First-principles data

| Compound | System | Theory | Remark | IR intensity increase ΔI per cell, as one line of the same peak height [km/mol] |
|---|---|---|---|---|
| AlN(10-10), with one OH on each top Al and one H on each top N | gain peak (mostly the O-H stretch of weakly hydrogen-bonded OH bonded to Al and Mo) in the infrared difference spectrum (after less before, reacting groups only, field normal to the surface, 20 cm-1 line width) of the step O-H* + MoO2Cl2 → O-MoO2Cl* + HCl, 0.9 nm² cell | r²SCAN+rVV10 | not checked against measurements; the product may have lower forms | 6.4 |
| (2×1) Si(001) with H termination everywhere else | gain peak (mostly the antisymmetric stretch of H bonded to B and Si) in the infrared difference spectrum (after less before, reacting groups only, field normal to the surface, 20 cm-1 line width) of the step B2H6(g) → BH3* + BH3(g) (at the two atoms of one dimer (bare Si and bare Ge)), 2.4 nm² cell | r²SCAN+rVV10 | not checked against measurements; the product may have lower forms | 3.4 |
| α-cristobalite SiO₂(101) slab bearing 4.9 single silanols (≡Si-OH) per square nanometer of surface | gain peak (mostly the symmetric C-H stretch of CH3 bonded to Si) in the infrared difference spectrum (after less before, reacting groups only, field normal to the surface, 20 cm-1 line width) of the step Hf-O-H* + SiMe3(NMe2) → Hf-O-SiMe3* + HNMe2 (earlier: HfCl4 binds at O-H and loses Cl as HCl, then H2O replaces the grafted group's Cl with OH, releasing HCl (three times)), 1.6 nm² cell | r²SCAN+rVV10 | not checked against measurements; the product may have lower forms | 4.3 |
| amorphous InGaZnO₄ with a surface OH density of 6.9 nm⁻² | gain peak (mostly the O-H stretch of hydrogen-bonded OH bonded to Mo) in the infrared difference spectrum (after less before, reacting groups only, field normal to the surface, 20 cm-1 line width) of the step O-MoO2Cl* + H2O → O-MoO2(OH)* + HCl (earlier: MoO2Cl2 binds at O-H and loses Cl as HCl), 1.2 nm² cell | r²SCAN+rVV10 | not checked against measurements; one small patch, and a learned potential made the glass; the product may have lower forms | 78 |
| adsorbate-free Mo(110) | gain peak (mostly the antisymmetric deformation of CH3 bonded to C) in the infrared difference spectrum (after less before, reacting groups only, field normal to the surface, 20 cm-1 line width) of the step AlMe2(OiPr) → AlMe(OiPr)* + Me*, 1.1 nm² cell | r²SCAN+rVV10 | not checked against measurements; the product may have lower forms | 5.8 |
| β-Si₃N₄(0001) (NH₂: 6.0 nm⁻², NH: 6.0 nm⁻²) | gain peak (mostly the bend of NH bonded to two Si; the higher in wavenumber of 2 such) in the infrared difference spectrum (after less before, reacting groups only, field normal to the surface, 20 cm-1 line width) of the step Ru(chd)(CO)3 → Ru(chd)(CO)2* + CO (chd = 1,3-cyclohexadiene), 1.5 nm² cell | r²SCAN+rVV10 | not checked against measurements; the product may have lower forms | 9.4 |
| hydroxylated (001)-oriented monoclinic HfO₂ surface with 7.6 × 10¹⁴ bridging OH/cm² | gain peak (mostly the O-H stretch of OH bonded to two Hf) in the infrared difference spectrum (after less before, reacting groups only, field normal to the surface, 20 cm-1 line width) of the step O-H* + O-HfCl3* → (O)2HfCl2* + HCl (earlier: HfCl4 binds at O-H and loses Cl as HCl; one surface proton had also moved), 1.1 nm² cell | r²SCAN+rVV10 | not checked against measurements; the product may have lower forms | 2.3 |
| Ru(0001) surface with a (2×2) overlayer of O in hcp hollows at 0.25 ML coverage | gain peak (mostly the umbrella of CH3 bonded to Pt; the higher in wavenumber of 2 such) in the infrared difference spectrum (after less before, reacting groups only, field normal to the surface, 20 cm-1 line width) of the step Pt(MeCp)Me3 → C9H15Pt* + H* (Pt(MeCp)Me3 dissociates at a C-H bond of the ring's methyl), 1.0 nm² cell | r²SCAN+rVV10 | not checked against measurements; the product may have lower forms | 31 |
| Ge(100)-p(2×2) (clean, buckled dimers) | gain peak (mostly the antisymmetric N-C stretch of CH3 bonded to N; the lower in wavenumber of 2 such) in the infrared difference spectrum (after less before, reacting groups only, field normal to the surface, 20 cm-1 line width) of the step Hf(NMe2)4 → Hf(NMe2)3* + NMe2*, 1.3 nm² cell | r²SCAN+rVV10 | not checked against measurements; the product may have lower forms | 1.7 |
| hydroxylated α-Al₂O₃(0001) (15.3 bridging OH/nm²) | gain peak (mostly the O-H stretch of hydrogen-bonded OH bonded to two Al; the lower in wavenumber of 2 such) in the infrared difference spectrum (after less before, reacting groups only, field normal to the surface, 20 cm-1 line width) of the step O-SiMe3* + AlMe3 → O-AlMe2* + SiMe4 (earlier: SiMe3(NMe2) binds at O-H and loses NMe2 as HNMe2), 1.4 nm² cell | r²SCAN+rVV10 | not checked against measurements; the product may have lower forms | 230 |
| adsorbate-free Rh(111) | gain peak (mostly the C-H stretch of CH3 bonded to two Rh; the higher in wavenumber of 2 such) in the infrared difference spectrum (after less before, reacting groups only, field normal to the surface, 20 cm-1 line width) of the step AlMe3 → AlMe2* + Me*, 1.0 nm² cell | r²SCAN+rVV10 | not checked against measurements; the product may have lower forms | 4.0 |
| Si0.5Ge0.5(100)-(2×1), with one H on each dimer atom | gain peak (mostly the antisymmetric C-H stretch of CH3 bonded to C) in the infrared difference spectrum (after less before, reacting groups only, field normal to the surface, 20 cm-1 line width) of the step Si-H* + Hf(NEtMe)4 → Si-Hf(NEtMe)3* + HNEtMe, 1.2 nm² cell | r²SCAN+rVV10 | not checked against measurements; one random arrangement of the alloy; the product may have lower forms | 30 |